Relaxed structures from a DFT study of these cases, among others:
- the reaction Ni(C2H5)* + F* + C2H6(g) → Ni(C2H5)2* + HF(g) at a top Ni atom (originally bonded to 5 F) on NiF2(110)
- the reaction Ni(C2H5)2* → Ni vacancy + Ni(C2H5)2(g) at a top Ni atom (originally bonded to 5 F) on NiF2(110)
- the reaction Ni* + 2 F* → Ni vacancy + NiF2(g) at a top Ni atom (originally bonded to 5 F) on NiF2(110)
- the reaction Ni* + 2 F* + 2 C2H6(g) → Ni vacancy + Ni(C2H5)2(g) + 2 HF(g) at a top Ni atom (originally bonded to 5 F) on NiF2(110)
- the vacancy left by removing a top Ni atom (originally bonded to 5 F) and 2 F on NiF2(110)
- the etch reaction NiF2(s) + 2 C2H6(g) → Ni(C2H5)2(g) + 2 HF(g) of bulk NiF2 (P42/mnm)
- the reaction Ni(C2H5)* + F* + Zn(C2H5)2(g) → Ni(C2H5)2* + ZnF(C2H5)(g) at a top Ni atom (originally bonded to 5 F) on NiF2(110)
- the reaction Ni* + 2 F* + 2 Zn(C2H5)2(g) → Ni vacancy + Ni(C2H5)2(g) + 2 ZnF(C2H5)(g) at a top Ni atom (originally bonded to 5 F) on NiF2(110)

They can include metastable forms and reference structures, such as a clean host or a free molecule. Learned potentials proposed many of the starting structures, and made any amorphous part.

A slab (C4F70H10Ni36), relaxed in r2SCAN+rVV10 with the first 30 atoms held:
120
Lattice="11.2599 0 0 -3.6543 10.6504 0 0 0 30" pbc="T T F"
F 0.008 0.012 6.001
F 8.783 1.787 6
F 6.296 3.562 6.001
F 3.811 5.337 6.001
F 1.325 7.111 6
F -1.161 8.887 6.001
F 2.423 0.765 7.205
Ni 10.013 0.883 7.187
F 6.344 1 7.158
F -0.063 2.54 7.206
Ni 7.528 2.658 7.186
F 3.859 2.776 7.16
F 8.711 4.315 7.204
Ni 5.042 4.434 7.188
F 1.372 4.551 7.16
F 6.225 6.09 7.204
Ni 2.556 6.208 7.188
F -1.113 6.326 7.159
F 3.739 7.865 7.205
Ni 0.071 7.983 7.187
F 7.661 8.101 7.16
F 1.253 9.64 7.204
Ni -2.415 9.759 7.188
F 5.175 9.876 7.16
Ni 4.384 0.884 7.308
Ni 1.899 2.659 7.31
Ni -0.588 4.435 7.309
Ni 8.187 6.209 7.308
Ni 5.702 7.985 7.309
Ni 3.214 9.76 7.309
F 6.261 3.515 8.545
F 3.787 5.303 8.545
F 8.751 1.743 8.554
F 1.304 7.081 8.554
F -1.182 8.856 8.552
F 7.587 10.622 8.561
F 4.405 0.933 9.247
F -0.544 4.473 9.24
F 5.737 8.028 9.248
F 3.245 9.806 9.244
F 1.911 2.712 9.264
F 8.23 6.248 9.253
Ni 0.014 0.018 10.542
Ni 5.64 0.021 10.515
F 2.015 0.178 10.501
Ni 3.135 1.799 10.542
Ni 8.797 1.804 10.528
F -0.475 1.952 10.506
Ni 6.307 3.572 10.505
F 8.292 3.735 10.469
Ni 3.815 5.341 10.504
F 5.817 5.52 10.476
Ni 1.331 7.112 10.523
Ni 6.974 7.113 10.535
F 3.331 7.3 10.491
Ni -1.152 8.889 10.518
Ni 4.475 8.902 10.52
F 0.852 9.064 10.49
F 6.785 1.62 10.59
F 4.307 3.391 10.587
Ni 0.641 3.585 10.616
F 1.826 5.18 10.589
Ni -1.786 5.323 10.566
F -0.659 6.958 10.589
F 8.112 8.717 10.588
F 5.612 10.501 10.585
F 4.381 0.841 11.813
F -0.611 4.452 11.82
F 8.172 6.197 11.837
F 5.697 8.021 11.81
F 3.203 9.762 11.827
F 1.894 2.603 11.856
F 0.051 0.036 12.536
F 8.829 1.865 12.521
F 6.404 3.662 12.493
F 3.871 5.409 12.473
F 1.383 7.209 12.537
F -1.093 8.903 12.519
Ni 4.407 0.884 13.738
F 3.993 2.781 13.74
F 1.593 4.569 13.715
Ni 5.704 8.133 13.74
Ni 1.957 2.651 13.827
Ni 7.58 2.7 13.818
Ni 5.065 4.481 13.82
Ni 7.945 6.064 13.775
Ni 2.638 6.231 13.818
F 6.003 6.234 13.821
Ni 0.125 8.034 13.832
Ni 3.258 9.851 13.755
F 2.483 0.706 13.932
Ni 10.124 1.008 13.908
F 6.37 1.087 13.87
H -0.859 5.863 13.947
F 7.665 8.078 13.862
Ni -2.409 9.732 13.876
F 5.199 10.021 13.852
F 3.727 7.963 13.983
F 1.308 9.644 14.013
F 0.058 2.549 14.071
H 9.623 4.309 14.31
C -1.675 5.389 14.528
F 6.509 3.803 14.983
F 3.814 5.312 15.049
F 1.115 6.809 15.047
F -1.168 8.732 15.038
F 8.811 1.926 15.054
F 7.604 10.583 15.087
Ni 0.357 4.822 15.268
H 2.836 3.002 15.637
H 1.378 1.973 16.038
C -1.79 5.732 16.024
H -1.853 6.81 16.177
C 2.055 2.762 16.382
H 8.588 5.243 16.446
H -0.96 5.388 16.683
C 1.323 4.034 16.774
H 2.028 4.789 17.132
H 2.637 2.313 17.198
H 0.611 3.821 17.579

A slab (C4F70H10Ni36), relaxed in r2SCAN+rVV10 with the first 30 atoms held:
120
Lattice="11.2599 0 0 -3.6543 10.6504 0 0 0 30" pbc="T T F"
F 0.008 0.012 6.001
F 8.783 1.787 6
F 6.296 3.562 6.001
F 3.811 5.337 6.001
F 1.325 7.111 6
F -1.161 8.887 6.001
F 2.423 0.765 7.205
Ni 10.013 0.883 7.187
F 6.344 1 7.158
F -0.063 2.54 7.206
Ni 7.528 2.658 7.186
F 3.859 2.776 7.16
F 8.711 4.315 7.204
Ni 5.042 4.434 7.188
F 1.372 4.551 7.16
F 6.225 6.09 7.204
Ni 2.556 6.208 7.188
F -1.113 6.326 7.159
F 3.739 7.865 7.205
Ni 0.071 7.983 7.187
F 7.661 8.101 7.16
F 1.253 9.64 7.204
Ni -2.415 9.759 7.188
F 5.175 9.876 7.16
Ni 4.384 0.884 7.308
Ni 1.899 2.659 7.31
Ni -0.588 4.435 7.309
Ni 8.187 6.209 7.308
Ni 5.702 7.985 7.309
Ni 3.214 9.76 7.309
F 6.259 3.515 8.536
F 1.299 7.068 8.548
F 7.577 10.61 8.542
F 8.749 1.741 8.559
F 3.785 5.298 8.57
F -1.191 8.847 8.551
F 4.418 0.975 9.249
F -0.537 4.508 9.237
F 5.748 8.022 9.25
F 3.257 9.808 9.245
F 1.935 2.747 9.26
F 8.237 6.239 9.26
F 2.015 0.222 10.438
F 0.842 9.094 10.439
Ni 0.023 0.024 10.506
Ni 5.638 0.033 10.512
Ni 3.138 1.828 10.542
Ni 8.819 1.794 10.539
F -0.456 1.957 10.455
Ni 6.321 3.564 10.477
F 8.306 3.725 10.47
Ni 3.821 5.359 10.547
F 5.811 5.507 10.487
Ni 1.32 7.138 10.508
Ni 6.98 7.101 10.539
F 3.338 7.293 10.483
Ni -1.158 8.921 10.525
Ni 4.487 8.887 10.527
F 6.803 1.616 10.593
F 4.308 3.419 10.628
Ni 0.648 3.602 10.58
F 1.844 5.201 10.648
Ni -1.773 5.326 10.605
F -0.67 6.984 10.599
F 8.104 8.723 10.596
F 5.629 10.484 10.59
F 4.379 0.9 11.817
F -0.578 4.407 11.81
F 8.125 6.146 11.84
F 5.672 7.924 11.824
F 3.184 9.732 11.795
F 1.898 2.676 11.872
F 6.378 3.605 12.449
F 0.11 0.114 12.488
F 8.897 1.806 12.536
F 1.425 7.323 12.473
F -1.099 9.131 12.5
F 3.906 5.457 12.637
F -1.064 6.574 13.635
Ni 4.407 0.97 13.743
F 7.766 8.173 13.697
Ni 3.244 9.799 13.715
F 5.199 9.964 13.668
F 6.404 1.061 13.805
Ni 7.593 2.68 13.771
Ni 1.921 2.815 13.811
F 3.96 2.895 13.829
Ni 5.207 4.461 13.751
Ni 8.355 6.245 13.782
Ni 2.504 6.376 13.793
Ni 0.065 8.112 13.835
Ni 5.808 8.074 13.76
Ni 10.184 0.843 13.918
F 8.712 4.309 13.946
Ni -2.406 9.868 13.875
F 2.444 0.89 13.995
F 6.265 6.139 14.021
F 3.818 7.912 13.992
F 1.29 9.751 13.962
F 0.022 2.577 14.226
F 1.879 4.643 14.284
F 6.309 3.54 15.004
F 1.391 7.285 15.035
F 8.858 1.871 15.096
F -1.156 8.994 15.08
Ni 9.927 3.604 15.38
H 6.437 8.519 15.632
C 7.408 10.515 15.573
H -0.068 5.72 15.745
H 8.471 6.103 15.715
H -2.829 10.216 15.852
H 10.96 0.804 16.131
C 6.447 9.493 16.175
H 5.421 9.863 16.209
C -0.832 5.209 16.325
C -2.044 6.113 16.55
H -1.769 7.164 16.674
H 6.724 9.188 17.19
H -0.395 4.948 17.297
H 8.607 5.799 17.401

A slab (C4F70H10Ni36), relaxed in r2SCAN+rVV10 with the first 30 atoms held:
120
Lattice="11.2599 0 0 -3.6543 10.6504 0 0 0 30" pbc="T T F"
F 0.008 0.012 6.001
F 8.783 1.787 6
F 6.296 3.562 6.001
F 3.811 5.337 6.001
F 1.325 7.111 6
F -1.161 8.887 6.001
F 2.423 0.765 7.205
Ni 10.013 0.883 7.187
F 6.344 1 7.158
F -0.063 2.54 7.206
Ni 7.528 2.658 7.186
F 3.859 2.776 7.16
F 8.711 4.315 7.204
Ni 5.042 4.434 7.188
F 1.372 4.551 7.16
F 6.225 6.09 7.204
Ni 2.556 6.208 7.188
F -1.113 6.326 7.159
F 3.739 7.865 7.205
Ni 0.071 7.983 7.187
F 7.661 8.101 7.16
F 1.253 9.64 7.204
Ni -2.415 9.759 7.188
F 5.175 9.876 7.16
Ni 4.384 0.884 7.308
Ni 1.899 2.659 7.31
Ni -0.588 4.435 7.309
Ni 8.187 6.209 7.308
Ni 5.702 7.985 7.309
Ni 3.214 9.76 7.309
F 8.775 1.778 8.547
F 6.289 3.553 8.544
F 3.806 5.332 8.554
F 1.32 7.108 8.555
F -1.163 8.885 8.553
F -3.652 10.647 8.551
F 4.349 0.847 9.247
F -0.607 4.385 9.241
F 5.682 7.944 9.25
F 3.178 9.723 9.245
F 1.861 2.634 9.264
F 8.161 6.164 9.257
F 6.756 1.576 10.461
Ni 8.761 1.748 10.508
Ni 3.119 1.762 10.538
F 4.28 3.352 10.463
Ni 6.265 3.521 10.504
F 1.781 5.138 10.487
Ni 3.767 5.291 10.527
F -0.702 6.912 10.48
Ni 1.289 7.069 10.527
Ni 6.938 7.062 10.549
F 8.082 8.659 10.471
Ni -1.187 8.842 10.523
Ni 4.438 8.856 10.517
F 5.578 10.452 10.457
Ni 1.955 10.635 10.523
Ni 7.584 10.602 10.519
F 1.982 0.142 10.611
F -0.502 1.891 10.598
Ni 0.622 3.536 10.614
F 8.253 3.685 10.603
Ni 9.436 5.285 10.565
F 5.773 5.47 10.598
F 3.298 7.254 10.598
F 0.816 9.032 10.598
F 4.432 0.925 11.829
F -0.612 4.445 11.801
F 5.716 8.065 11.806
F 3.233 9.807 11.828
F 2.007 2.706 11.855
F 8.169 6.197 11.863
F 8.642 1.622 12.504
F 6.217 3.417 12.502
F 3.686 5.187 12.508
F 1.244 7.039 12.518
F -1.237 8.723 12.518
F 7.485 10.413 12.494
F -0.028 2.336 13.454
F 5.995 6.128 13.611
Ni 5.618 8.022 13.735
F 2.425 0.637 13.753
Ni 10.029 0.839 13.794
Ni 4.361 0.858 13.757
Ni 1.887 2.583 13.83
Ni 7.528 2.63 13.791
Ni 4.999 4.419 13.839
H -0.74 5.943 13.838
Ni 7.944 6.059 13.821
F 3.656 7.86 13.805
Ni 0.061 7.957 13.843
F 1.216 9.613 13.828
Ni 3.169 9.751 13.759
H 9.647 4.451 13.926
Ni 2.495 6.133 13.868
Ni -2.465 9.648 13.861
F 1.381 4.492 13.967
F 7.562 8.025 14.01
F 6.344 1.013 14.065
F 3.907 2.722 14.068
F 5.1 9.913 14.054
C -1.561 5.467 14.395
F 9.065 2.224 14.935
F 6.615 3.888 14.916
Ni -0.22 3.653 14.958
F 7.59 10.624 15.029
F 3.832 5.358 15.06
F 1.259 7.076 15.06
F -1.198 8.754 15.054
H 1.841 2.032 15.685
C -1.367 5.5 15.913
C 1.047 2.676 16.146
H -0.39 5.106 16.29
H -1.335 6.536 16.258
H 9.095 4.974 16.441
H 0.43 1.903 16.617
H 2.312 4.379 16.656
C 1.731 3.597 17.149
H 2.413 3.052 17.81
H 0.995 4.086 17.792

A slab (C4F70H10Ni36, net moment 0.8 μB), relaxed in r2SCAN+rVV10 with the first 30 atoms held:
120
Lattice="11.2599 0 0 -3.6543 10.6504 0 0 0 30" pbc="T T F"
F 0.008 0.012 6.001
F 8.783 1.787 6
F 6.296 3.562 6.001
F 3.811 5.337 6.001
F 1.325 7.111 6
F -1.161 8.887 6.001
F 2.423 0.765 7.205
Ni 10.013 0.883 7.187
F 6.344 1 7.158
F -0.063 2.54 7.206
Ni 7.528 2.658 7.186
F 3.859 2.776 7.16
F 8.711 4.315 7.204
Ni 5.042 4.434 7.188
F 1.372 4.551 7.16
F 6.225 6.09 7.204
Ni 2.556 6.208 7.188
F -1.113 6.326 7.159
F 3.739 7.865 7.205
Ni 0.071 7.983 7.187
F 7.661 8.101 7.16
F 1.253 9.64 7.204
Ni -2.415 9.759 7.188
F 5.175 9.876 7.16
Ni 4.384 0.884 7.308
Ni 1.899 2.659 7.31
Ni -0.588 4.435 7.309
Ni 8.187 6.209 7.308
Ni 5.702 7.985 7.309
Ni 3.214 9.76 7.309
F 8.768 1.768 8.54
F 3.802 5.315 8.543
F -1.177 8.871 8.539
F 6.279 3.543 8.566
F 1.31 7.09 8.552
F 7.599 10.638 8.554
F -0.604 4.416 9.241
F 3.222 9.77 9.248
F 4.367 0.891 9.251
F 1.881 2.672 9.264
F 8.199 6.188 9.268
F 5.716 7.963 9.255
Ni 5.621 0.001 10.53
F 6.755 1.606 10.521
Ni 3.122 1.788 10.543
Ni 8.768 1.767 10.491
F 4.285 3.381 10.545
Ni 6.275 3.543 10.544
F 1.798 5.158 10.519
Ni 3.784 5.325 10.497
F -0.684 6.929 10.523
Ni 1.304 7.09 10.527
F 3.309 7.273 10.529
F 8.098 8.685 10.526
Ni -1.163 8.865 10.491
Ni 4.462 8.864 10.527
F 0.836 9.045 10.525
F 5.607 10.461 10.51
Ni 7.6 10.626 10.519
F 1.986 0.17 10.563
F -0.491 1.907 10.568
Ni 0.616 3.563 10.598
F 8.255 3.704 10.58
Ni -1.805 5.293 10.604
F 5.794 5.482 10.585
Ni 6.967 7.071 10.557
F 4.383 0.905 11.819
F -0.596 4.422 11.82
F 5.707 7.98 11.818
F 3.232 9.782 11.813
F 1.949 2.715 11.863
F 8.189 6.207 11.898
F 8.678 1.672 12.45
F 3.746 5.339 12.48
F 1.325 7.123 12.53
F -1.138 8.85 12.46
F 7.56 10.512 12.546
F 6.224 3.507 12.62
Ni 9.975 0.841 13.75
Ni 4.336 0.896 13.774
F 0.012 2.221 13.822
Ni 7.582 2.607 13.798
Ni 1.823 2.728 13.807
Ni 4.973 4.491 13.795
Ni 2.554 6.215 13.839
Ni 5.699 7.941 13.768
Ni 0.049 8.009 13.82
Ni -2.378 9.741 13.778
Ni 3.216 9.781 13.779
F 2.368 0.782 13.902
F 6.227 6.049 13.932
Ni 8.256 6.174 13.861
F 3.716 7.862 13.875
F 7.671 8.135 13.949
F 1.243 9.644 13.877
F 6.312 1.05 13.964
F 3.867 2.823 14.009
F -1.06 6.349 14.017
F 5.207 9.844 13.961
F 1.371 4.622 14.11
F 8.338 4.306 14.203
F 8.741 1.653 15.015
F -1.166 8.954 15.045
F 3.842 5.375 15.063
F 1.266 7.075 15.11
H -0.966 3.361 15.339
Ni 0.085 5.462 15.538
H 8.639 7.016 15.868
H 1.574 3.077 15.972
C -0.503 3.789 16.223
H 8.44 5.356 16.534
C 0.728 3.025 16.68
C 8.868 6.346 16.709
H 0.492 1.963 16.812
C -0.895 6.303 16.948
H -0.457 7.305 16.904
H -1.237 3.842 17.025
H 1.129 3.395 17.627
H 8.338 6.783 17.563
H -0.656 5.842 17.908

A slab (C4F70H10Ni36, net moment 0.9 μB), relaxed in r2SCAN+rVV10 with the first 30 atoms held:
120
Lattice="11.2599 0 0 -3.6543 10.6504 0 0 0 30" pbc="T T F"
F 0.008 0.012 6.001
F 8.783 1.787 6
F 6.296 3.562 6.001
F 3.811 5.337 6.001
F 1.325 7.111 6
F -1.161 8.887 6.001
F 2.423 0.765 7.205
Ni 10.013 0.883 7.187
F 6.344 1 7.158
F -0.063 2.54 7.206
Ni 7.528 2.658 7.186
F 3.859 2.776 7.16
F 8.711 4.315 7.204
Ni 5.042 4.434 7.188
F 1.372 4.551 7.16
F 6.225 6.09 7.204
Ni 2.556 6.208 7.188
F -1.113 6.326 7.159
F 3.739 7.865 7.205
Ni 0.071 7.983 7.187
F 7.661 8.101 7.16
F 1.253 9.64 7.204
Ni -2.415 9.759 7.188
F 5.175 9.876 7.16
Ni 4.384 0.884 7.308
Ni 1.899 2.659 7.31
Ni -0.588 4.435 7.309
Ni 8.187 6.209 7.308
Ni 5.702 7.985 7.309
Ni 3.214 9.76 7.309
F 8.762 1.755 8.547
F 3.789 5.303 8.537
F 1.304 7.079 8.546
F -1.186 8.863 8.545
F 6.27 3.527 8.564
F 7.593 10.628 8.569
F -0.577 4.445 9.241
F 3.248 9.803 9.248
F 4.387 0.921 9.252
F 1.9 2.694 9.266
F 8.224 6.224 9.262
F 5.735 8.008 9.252
Ni 5.635 0.017 10.527
F 2 0.181 10.548
Ni 3.133 1.799 10.548
Ni 8.782 1.79 10.502
F -0.477 1.924 10.548
Ni 6.288 3.562 10.543
F 8.268 3.723 10.534
Ni 3.807 5.343 10.482
F 5.81 5.501 10.508
F -0.675 6.946 10.545
Ni 1.312 7.109 10.51
Ni 6.974 7.094 10.54
F 3.318 7.293 10.491
Ni -1.148 8.881 10.502
Ni 4.474 8.886 10.529
F 0.847 9.062 10.475
Ni -3.645 10.648 10.544
F 6.773 1.623 10.568
F 4.293 3.396 10.577
Ni 0.631 3.578 10.599
F 1.818 5.175 10.564
Ni -1.793 5.308 10.601
F 8.111 8.71 10.593
F 5.624 10.484 10.574
F 4.385 0.887 11.818
F -0.602 4.409 11.816
F 5.709 7.98 11.812
F 3.227 9.777 11.813
F 1.916 2.667 11.871
F 8.159 6.2 11.865
F 8.753 1.777 12.474
F 3.853 5.422 12.45
F 1.339 7.195 12.504
F -1.065 8.91 12.484
F 6.28 3.59 12.607
F -3.632 10.625 12.612
Ni 2.612 6.285 13.691
Ni 4.401 0.877 13.774
Ni 9.984 0.978 13.784
Ni 1.907 2.696 13.824
Ni 7.579 2.697 13.837
Ni 5.025 4.499 13.84
Ni 8.249 6.208 13.817
Ni 5.742 8.009 13.767
Ni -2.294 9.734 13.777
Ni 3.262 9.824 13.783
F 2.437 0.758 13.919
F 6.361 1.081 13.921
F 3.948 2.815 13.946
F 3.767 7.909 13.896
Ni 0.069 7.968 13.896
F 7.703 8.194 13.949
F 5.257 9.93 13.914
F 1.539 4.603 13.992
F 6.207 6.108 14.005
F -1.152 6.484 13.973
F 1.3 9.626 13.953
F 0.1 2.226 14.154
F 8.328 4.38 14.301
F 8.743 1.729 15.051
F 3.723 5.357 15.106
F 1.404 6.988 15.115
F -1.128 8.981 15.087
H 2.12 2.761 15.823
Ni 1.725 5.159 15.937
H -0.376 3.151 16.357
C 1.764 3.405 16.662
H 3.113 7.468 16.97
C 0.384 2.987 17.123
H 0.358 1.919 17.369
H 2.53 3.294 17.432
C 1.817 5.887 17.692
H 0.893 6.479 17.681
H 3.966 6.139 17.762
C 3.059 6.745 17.785
H 0.095 3.534 18.023
H 1.764 5.146 18.488
H 3.061 7.308 18.727

A slab (C4F70H10Ni36, net moment 0.8 μB), relaxed in r2SCAN+rVV10 with the first 30 atoms held:
120
Lattice="11.2599 0 0 -3.6543 10.6504 0 0 0 30" pbc="T T F"
F 0.008 0.012 6.001
F 8.783 1.787 6
F 6.296 3.562 6.001
F 3.811 5.337 6.001
F 1.325 7.111 6
F -1.161 8.887 6.001
F 2.423 0.765 7.205
Ni 10.013 0.883 7.187
F 6.344 1 7.158
F -0.063 2.54 7.206
Ni 7.528 2.658 7.186
F 3.859 2.776 7.16
F 8.711 4.315 7.204
Ni 5.042 4.434 7.188
F 1.372 4.551 7.16
F 6.225 6.09 7.204
Ni 2.556 6.208 7.188
F -1.113 6.326 7.159
F 3.739 7.865 7.205
Ni 0.071 7.983 7.187
F 7.661 8.101 7.16
F 1.253 9.64 7.204
Ni -2.415 9.759 7.188
F 5.175 9.876 7.16
Ni 4.384 0.884 7.308
Ni 1.899 2.659 7.31
Ni -0.588 4.435 7.309
Ni 8.187 6.209 7.308
Ni 5.702 7.985 7.309
Ni 3.214 9.76 7.309
F 8.771 1.773 8.541
F 3.806 5.321 8.542
F -1.171 8.88 8.542
F 6.282 3.547 8.567
F 1.315 7.097 8.554
F 7.604 10.645 8.555
F -0.612 4.397 9.241
F 3.209 9.754 9.249
F 4.355 0.874 9.252
F 1.87 2.657 9.265
F 8.186 6.174 9.265
F 5.702 7.947 9.255
F 6.749 1.598 10.501
Ni 3.116 1.779 10.543
Ni 8.761 1.758 10.494
F 4.282 3.371 10.523
Ni 6.27 3.531 10.543
F 1.792 5.15 10.5
Ni 3.779 5.315 10.492
F -0.691 6.92 10.492
Ni 1.295 7.08 10.529
F 8.09 8.676 10.5
Ni -1.172 8.854 10.497
Ni 4.455 8.857 10.528
F 5.6 10.453 10.492
Ni 1.959 10.643 10.531
Ni 7.592 10.616 10.522
F 1.98 0.159 10.593
F -0.497 1.899 10.589
Ni 0.611 3.555 10.604
F 8.249 3.698 10.598
Ni -1.808 5.285 10.592
F 5.791 5.472 10.603
Ni 6.96 7.066 10.551
F 3.301 7.263 10.556
F 0.826 9.037 10.551
F 4.387 0.909 11.82
F -0.598 4.438 11.821
F 5.716 7.987 11.816
F 3.233 9.787 11.813
F 1.96 2.724 11.86
F 8.207 6.223 11.884
F 8.649 1.642 12.453
F 3.728 5.295 12.469
F 1.272 7.078 12.534
F -1.181 8.785 12.471
F 7.526 10.452 12.545
F 6.208 3.466 12.621
Ni 9.964 0.81 13.75
F -0.006 2.199 13.734
Ni 4.316 0.868 13.775
Ni 7.57 2.578 13.809
Ni 1.805 2.707 13.804
Ni 4.955 4.461 13.784
Ni 8.226 6.149 13.832
Ni 2.543 6.191 13.818
F 3.7 7.84 13.829
Ni 5.685 7.926 13.767
Ni 0.017 7.98 13.846
F 1.223 9.614 13.842
Ni -2.404 9.716 13.791
Ni 3.197 9.758 13.777
F 2.346 0.761 13.868
F 6.202 6.027 13.865
F 6.294 1.022 13.991
F 3.853 2.796 14.032
F 7.655 8.097 14.012
F 5.186 9.821 13.992
F 1.374 4.6 14.115
F 8.264 4.301 14.246
F -1.127 6.362 14.202
F 8.748 1.643 15.017
F 3.844 5.371 15.048
H -0.931 3.499 15.145
F 1.29 7.067 15.102
F -1.162 8.983 15.055
Ni 0.182 5.471 15.642
H 1.47 2.943 15.993
C -0.555 3.798 16.12
H 0.234 1.849 16.622
C 0.557 2.897 16.616
H 9.881 3.84 16.83
H 0.048 8.252 16.948
H -1.595 6.359 17.054
C -0.538 6.18 17.276
H 0.889 3.148 17.627
C 0.186 7.453 17.674
H 1.257 7.291 17.81
H -0.482 5.431 18.067
H -0.212 7.804 18.634

A slab (C4F70H10Ni36, net moment 2 μB), relaxed in r2SCAN+rVV10 with the first 30 atoms held:
120
Lattice="11.2599 0 0 -3.6543 10.6504 0 0 0 30" pbc="T T F"
F 0.008 0.012 6.001
F 8.783 1.787 6
F 6.296 3.562 6.001
F 3.811 5.337 6.001
F 1.325 7.111 6
F -1.161 8.887 6.001
F 2.423 0.765 7.205
Ni 10.013 0.883 7.187
F 6.344 1 7.158
F -0.063 2.54 7.206
Ni 7.528 2.658 7.186
F 3.859 2.776 7.16
F 8.711 4.315 7.204
Ni 5.042 4.434 7.188
F 1.372 4.551 7.16
F 6.225 6.09 7.204
Ni 2.556 6.208 7.188
F -1.113 6.326 7.159
F 3.739 7.865 7.205
Ni 0.071 7.983 7.187
F 7.661 8.101 7.16
F 1.253 9.64 7.204
Ni -2.415 9.759 7.188
F 5.175 9.876 7.16
Ni 4.384 0.884 7.308
Ni 1.899 2.659 7.31
Ni -0.588 4.435 7.309
Ni 8.187 6.209 7.308
Ni 5.702 7.985 7.309
Ni 3.214 9.76 7.309
F 1.298 7.07 8.542
F -1.187 8.849 8.542
F 8.757 1.754 8.559
F 6.272 3.522 8.556
F 3.785 5.295 8.55
F 7.584 10.634 8.551
F 4.417 0.933 9.24
F 8.235 6.235 9.25
F 5.74 8.018 9.243
F 3.248 9.807 9.243
F 1.887 2.723 9.261
F -0.552 4.464 9.272
Ni 0.01 0.025 10.521
Ni 5.634 0.011 10.521
F 2.01 0.184 10.46
Ni 3.14 1.794 10.51
Ni 8.779 1.795 10.535
F -0.491 1.975 10.533
Ni 6.305 3.564 10.531
F 8.301 3.739 10.518
Ni 3.824 5.338 10.518
F 5.831 5.506 10.486
Ni 1.334 7.115 10.504
Ni 6.978 7.109 10.535
F 3.332 7.286 10.462
Ni -1.159 8.891 10.506
Ni 4.475 8.885 10.517
F 0.842 9.065 10.456
F 6.777 1.611 10.583
F 4.305 3.387 10.582
Ni 0.639 3.589 10.634
F 1.819 5.17 10.593
Ni -1.794 5.337 10.574
F -0.659 6.952 10.569
F 8.103 8.725 10.554
F 5.609 10.495 10.582
F 4.351 0.843 11.803
F 1.904 2.584 11.819
F 8.231 6.249 11.829
F 5.675 7.958 11.793
F 3.188 9.718 11.808
F -0.631 4.501 11.948
F 0.06 0.051 12.493
F 8.766 1.834 12.526
F 6.372 3.602 12.529
F 3.907 5.424 12.487
F 1.376 7.218 12.481
F -1.102 8.935 12.494
F 1.492 4.597 13.512
Ni 4.37 0.894 13.734
H 8.433 4.542 13.734
Ni 5.736 7.974 13.727
F 7.689 8.17 13.698
Ni 3.236 9.748 13.74
Ni 10.04 0.89 13.833
F 6.331 0.984 13.768
F -0.053 2.505 13.751
Ni 1.897 2.683 13.769
F 3.896 2.795 13.796
Ni 2.596 6.231 13.802
Ni 8.428 6.325 13.764
Ni 0.098 8.008 13.812
F 5.199 9.88 13.785
Ni 7.482 2.585 13.875
Ni 5.074 4.473 13.862
F 6.197 6.123 13.943
Ni -2.401 9.775 13.851
F 2.444 0.761 13.993
F 3.757 7.881 13.975
F 1.258 9.644 13.96
Ni -0.383 4.561 14.074
C 9.086 4.559 14.679
F 3.762 5.292 15.044
F 1.255 7.029 14.991
F -1.24 8.689 15.013
F 8.676 1.604 15.06
F 6.251 3.462 15.069
H 9 3.533 15.056
F 7.599 10.631 15.053
H 2.275 3.853 15.632
H 8.601 6.6 15.566
H 1.144 2.4 15.79
C 8.558 5.497 15.783
C 0.154 4.345 15.935
C 1.363 3.44 16.083
H 7.541 5.241 16.079
H 0.363 5.371 16.242
H -0.677 3.927 16.5
H 9.219 5.444 16.646
H 1.623 3.348 17.145
